Calculated properties

## orthorhombic LaMgRhSi2 (space group F222, #22)
DFT-HSE06 results
DOS near EF (about ±0.4 eV): 0.346 states/eV per atom

## cubic Fe3Ge (space group Pm-3m, #221), tin replacing iron, 16.7% Sn-doped
HSEsol results
DOS near EF (about ±0.4 eV): 0.296 states/eV per atom
spin polarization near the Fermi level: -26.75 %
total spin moment per cell: 11.92 μB
largest local magnetic moment (spin contribution): 3.012 μB

## trigonal GaPtSc (space group P31m, #157), mercury replacing gallium, 1 in every 9 substituted
DFT-PBEsol results
DOS near EF (about ±0.4 eV): 0.581 states/eV per atom

## hexagonal In2MnZr6 (space group P-62m, #189)
WC results
DOS near EF (about ±0.4 eV): 1.068 states/eV per atom

## cubic AlRhRuSi (space group F-43m, #216), neutral vacant aluminum site, 32-atom supercell
AM05 results
DOS near EF (about ±0.4 eV): 0.175 states/eV per atom

## monoclinic As4HfNi4TiZr (space group Pm, #6)
DFT-HSE06 results
remark: doubtful: the average over energy may be far from the value at the Fermi level itself, and can even change the other way
DOS near EF (about ±0.4 eV): 0.199 states/eV per atom

## trigonal RuTa2 (space group P-3m1, #164), hafnium replacing tantalum (next to 5 Ru and 3 Ta), 1 in every 24 substituted
r²SCAN+SOC results
DOS near EF (about ±0.4 eV): 0.434 states/eV per atom

## La4Ge2As (space group I-42d), Al substituting for Ge, 1 in 8
HISS results
DOS near EF (about ±0.4 eV): 0.594 states/eV per atom

## orthorhombic AuV5 (space group Cmmm, #65)
r²SCAN+D3(BJ)-ATM results
DOS near EF (about ±0.4 eV): 0.947 states/eV per atom

## D019 InTi3 (space group P63/mmc, #194), copper replacing indium, 25% Cu-doped
DFT-r2SCAN results
DOS near EF (about ±0.4 eV): 1.266 states/eV per atom

## WC-type MoN (space group P-6m2, #187), scandium replacing molybdenum, 5.56% Sc-doped
HSE12s results
DOS near EF (about ±0.4 eV): 0.431 states/eV per atom

## orthorhombic Al6CoIrNi4 (space group Fmm2, #42), silicon replacing aluminum (next to 6 Al, 2 Co, 2 Ir and 4 Ni), 1 in every 12 substituted
r²SCAN+SOC results
DOS near EF (about ±0.4 eV): 0.468 states/eV per atom